DFT results

Compound, Space group, System, Theory, Remark, MFP below which phonons contribute 50% of the lattice thermal conductivity [nm]
ZnInGaO₄ (indium gallium zinc oxide), No. 160, "oxygen vacancies, ordered configuration, O site (1 Ga, 3 In neighbors), charge state q = 0, n_def = 1 × 10²⁰ cm⁻³, T = 300 K, BTE-RTA", PBEsol (partly with r²SCAN force constants) + T-matrix and Boltzmann transport, "the same calculation in r2SCAN missed its lab check; the real, disordered material conducts heat much less well; a lower structure may have been missed; this charge state may not be the stable one", 220